Computed values

With DFT-PBE, we obtain for Cs2ZnHfS4 (No. 70) a ΔH_f of -1.3 eV per atom.